Calculated properties

Ge2Si5C (#156) was studied in GFN1-xTB (tight binding), where its average DOS within approximately ±0.4 eV of the Fermi level equals 0.170 states/eV per atom.
In10Sn4Bi (#87) was studied in PBEsol, where its average DOS within approximately ±0.4 eV of the Fermi level equals 0.412 states/eV per atom.
The neutral oxygen vacancy (next to 1 Fe) in LiFePb2O6 (#146) (supercell of 40 atoms) was studied in HSE06, where its average DOS within approximately ±0.4 eV of the Fermi level equals 0.033 states/eV per atom, its DOS spin polarization near EF equals -10.38 %, its total spin magnetic moment of the cell equals 8 μB and its maximum spin magnetic moment on a single atom equals 3.171 μB.
Substitutional iridium on the platinum site in fluorite-type PtSn2 (on 1 of 8 sublattice sites) was studied in r²SCAN (remark: doubtful), where its average DOS within approximately ±0.4 eV of the Fermi level equals 0.279 states/eV per atom.